PBEsol gives cubic Cr₃RhN (space group Pm3̄m, no. 221) a rigidity modulus of 160 GPa and an elastic modulus of 397 GPa.

r2SCAN predicts that MgZn7Se8 (space group F-43m) has a rigidity modulus of 28 GPa and an elastic modulus of 72 GPa.

r2SCAN+rVV10 gives orthorhombic ZrRhP (space group Pnma, no. 62) a rigidity modulus of 112 GPa and an elastic modulus of 287 GPa.

r2SCAN+U predicts that triclinic LiMnO(PO₄) (space group P1̄, no. 2) has a rigidity modulus of 62 GPa and an elastic modulus of 159 GPa.

r2SCAN gives cubic Ni₂TaGa (space group Fm3̄m, no. 225) a rigidity modulus of 52 GPa and an elastic modulus of 144 GPa.

r2SCAN gives Sc5Te4 (space group I4/m) (no spin) a rigidity modulus of 19.9 GPa and an elastic modulus of 52.3 GPa.

r2SCAN+rVV10 gives monoclinic Tb₃SnTe₂ (space group C2/c, no. 15) a rigidity modulus of 38 GPa and an elastic modulus of 96 GPa.

r2SCAN predicts that orthorhombic TaWB (space group Cmcm, no. 63) has a rigidity modulus of 167 GPa and an elastic modulus of 421 GPa.

r2SCAN predicts that Ni5Cu2Sb (space group I4/mmm) has a rigidity modulus of 72 GPa and an elastic modulus of 192 GPa.

r2SCAN+D4 predicts that trigonal Er₂CI₂ (space group P3̄m1, no. 164) has a rigidity modulus of 22 GPa and an elastic modulus of 54 GPa.

r2SCAN gives monoclinic MgHg₂Te₃ (space group Cc, no. 9) a rigidity modulus of 14 GPa and an elastic modulus of 37 GPa.

r2SCAN+U predicts that orthorhombic perovskite sodium uranate(V) has a rigidity modulus of 58 GPa.

LDA predicts that Nb5C2 (space group C2/c) has a rigidity modulus of 78 GPa and an elastic modulus of 210 GPa.

r2SCAN gives Hf2ZrP (space group Cmcm) a rigidity modulus of 69 GPa and an elastic modulus of 177 GPa.

r2SCAN predicts that orthorhombic Y₄SbS₂ (space group Cmcm, no. 63) has a rigidity modulus of 42 GPa and an elastic modulus of 107 GPa.

r2SCAN predicts that Zr4N5 (space group I4/m) has a rigidity modulus of 129 GPa and an elastic modulus of 322 GPa.

r2SCAN+rVV10 gives A15 Ta₃Sb a rigidity modulus of 96 GPa and an elastic modulus of 249 GPa.

r2SCAN gives hexagonal Rh₆CdSi₃As (space group P6̄m2, no. 187) a rigidity modulus of 78 GPa and an elastic modulus of 208 GPa.

PBEsol gives MgPd2Ag (space group I4/mmm) a rigidity modulus of 44 GPa and an elastic modulus of 119 GPa.

r2SCAN gives rhombohedral Pd₄Al₃Ge (space group R3, no. 146) a rigidity modulus of 70 GPa and an elastic modulus of 183 GPa.

r2SCAN gives hexagonal Ca₃AsP₂ (space group P6̄2m, no. 189) a rigidity modulus of 34 GPa and an elastic modulus of 84 GPa.

r2SCAN+rVV10 predicts that rhombohedral ZnSnBiSb (space group R3m, no. 160) has a rigidity modulus of 18 GPa and an elastic modulus of 48 GPa.

r2SCAN gives cubic ZrTa₃C₄ (space group Pm3̄m, no. 221) a rigidity modulus of 222 GPa and an elastic modulus of 537 GPa.

r2SCAN predicts that monoclinic Mg₆Se₅S (space group C2/m, no. 12) has a rigidity modulus of 48 GPa and an elastic modulus of 116 GPa.